Computed values

α-strontium bromide, (1 1 0) slab by r²SCAN → specific surface energy 0.29 J/m^2
orthorhombic TlKBr4 (P2_12_12_1), (1 1 1) slab by r2SCAN+rVV10 → specific surface energy 0.20 J/m^2
NaFeO2 (P41212), (101) surface by r²SCAN (remark: perhaps lowered by a distortion) → specific surface energy 0.99 J/m^2
Mn4Ir3Ga (I-4m2), (112) surface by r²SCAN → specific surface energy 1.99 J/m^2